First-principles data

Compound, Case, Functional, Remark, Result
Co substituting for Ni at the NiSi(001)/Si(001) interface, 0.56×10¹⁴ cm⁻², r2SCAN meta-GGA, the contact is strongly strained; an idealized interface; this method failed its lab check, segregation energy (from the interior of NiSi) 0.07 eV
Cu as an interstitial at the interface of NiSi(101) on Si(111), 0.97×10¹⁴ per cm², r2SCAN meta-GGA, another sort of site lies lower; an idealized interface; this method failed its lab check, segregation energy (from the interior of Si) -1.69 eV; segregation energy (from the interior of NiSi) -1.69 eV; shift of the electron barrier (doped less clean) 0.13 eV
CoSi2/Si(001) contact with a half-occupied Co interface layer and B dopant atoms on interfacial Si sites, 0.84×10¹⁴ cm⁻², r2SCAN meta-GGA, another sort of site lies lower; the contact is strongly strained; an idealized interface; this method failed its lab check, segregation energy (from the interior of Si) -0.22 eV; segregation energy (from the interior of CoSi2) -1.28 eV
Se substituting for Ge at the PdGe(001)/Ge(111) interface, 1.2×10¹⁴ cm⁻², r2SCAN meta-GGA, the reference site may not be converged; an idealized interface; this method failed its lab check, segregation energy (from the interior of Ge) -2.40 eV; segregation energy (from the interior of PdGe) -1.36 eV; partition energy (inside PdGe less inside Ge) -1.05 eV
W_Ti substitutional defect at the interface between TiSi(101) and Si(001), 0.84×10¹⁴ cm⁻², r2SCAN meta-GGA, an idealized interface; this method failed its lab check, segregation energy (from the interior of TiSi) -0.12 eV; shift of the electron barrier (doped less clean) -0.04 eV
Ge on (001) Si with C substitution for either Ge or Si at the interface, 1.69×10¹⁴ cm⁻², HSE06 hybrid DFT, -, segregation energy (from the interior of Si) -0.04 eV; segregation energy (from the interior of Ge) -0.39 eV; partition energy (inside Ge less inside Si) 0.35 eV; shift of the band offsets (Ge less Si) -0.01 eV
Sb substituting for Si at the WSi2(110)/Si(111) interface, 1.95×10¹⁴ cm⁻², r2SCAN meta-GGA, a nearly equal site gives another shift; the contact is strongly strained; an idealized interface; this method failed its lab check, segregation energy (from the interior of Si) -0.63 eV; segregation energy (from the interior of WSi2) -2.71 eV; partition energy (inside WSi2 less inside Si) 2.08 eV
Zr in place of Ni at the interface of NiSi(001) on Si(001), 1.12×10¹⁴ per cm², HSE06 hybrid DFT, another sort of site lies lower; the contact is strongly strained; an idealized interface; the same calculation in r2SCAN failed its lab check, segregation energy (from the interior of NiSi) -2.63 eV
interstitial Cu at the Ge/Si0.25Ge0.75(001) interface, 1.59×10¹⁴ cm⁻², HSE06 hybrid DFT, another sort of site lies lower; the alloy is an ordered stand-in, segregation energy (from the interior of Si0.25Ge0.75) 0.01 eV; segregation energy (from the interior of Ge) -0.10 eV; partition energy (inside Ge less inside Si0.25Ge0.75) 0.11 eV
Al in place of Ga or In at the interface of In0.5Ga0.5P on GaAs(001), 1.56×10¹⁴ per cm², HSE06 hybrid DFT, -, segregation energy (from the interior of GaAs) -0.10 eV; segregation energy (from the interior of In0.5Ga0.5P) 0.07 eV; partition energy (inside In0.5Ga0.5P less inside GaAs) -0.17 eV; shift of the band offsets (In0.5Ga0.5P less GaAs) -0.01 eV
P-on-As substitutional defect at the interface of Al0.25Ga0.75As on (001)-oriented GaAs, 1.56×10¹⁴ cm⁻², HSE06 hybrid DFT, -, segregation energy (from the interior of GaAs) -0.03 eV; segregation energy (from the interior of Al0.25Ga0.75As) 0.00 eV; partition energy (inside Al0.25Ga0.75As less inside GaAs) -0.03 eV; shift of the band offsets (Al0.25Ga0.75As less GaAs) 0.00 eV
Si(001)/SiO2 interface with a dimer and interstitial F, 1.69×10¹⁴ cm⁻², r2SCAN meta-GGA, a lone dopant may differ; an idealized interface; this method failed its lab check, segregation energy (from the interior of Si) -1.96 eV; potential step from the dopant (rise of SiO2's bands against Si's) -0.12 eV